Compound & Space group & Theory & ΔE$_f$ [eV/atom] & expt. \\
\hline
AgAu$_3$Se$_2$ & R-3m & r2SCAN+rVV10 & 0.02 & - \\
InSbSe & P-3m1 & r2SCAN+rVV10 & -0.41 & - \\
Sr$_3$Mn$_4$Hg$_2$P$_6$ & C2/m & r2SCAN+rVV10 & -0.74 & - \\
Hg$_2$NbCl$_7$ & Cc & DFT (r2SCAN) & -1.18 & - \\
Cs$_3$VO$_4$ & I-43m & r2SCAN+rVV10 & -2.31 & - \\
Nb$_4$WSnC$_4$ & P-6m2 & DFT (r2SCAN) & -0.43 & - \\
SiAsH & P3m1 & r2SCAN+rVV10 & -0.03 & - \\
LiTaB$_4$ & P6/mmm & DFT (r2SCAN) & -0.53 & - \\
Li4HgP2 & Pmn21 & DFT (r2SCAN) & -0.60 & - \\
Li2Sn & I4/mmm & DFT (r2SCAN) & -0.39 & - \\
Hg$_2$SO$_4$ & C2 & r2SCAN+rVV10 & -1.04 & Hg2SO4 (P2/c): formation enthalpy = -741.99 kJ/mol (298 K) \\
LuSbO$_3$ & P4/nmm & r2SCAN+rVV10 & -2.68 & - \\
Cs2GeO3 & Cmcm & DFT (r2SCAN) & -1.86 & - \\
Li$_2$HgSiTe$_4$ & I-42m & r2SCAN+rVV10 & -0.51 & - \\
ZrPtGe & Pnma & DFT (r2SCAN) & -1.06 & - \\
zinc-blende AgF & - & DFT (r2SCAN) & -1.00 & AgF (fluorargyrite): formation enthalpy = -48.9 kcal/mol (298 K) \\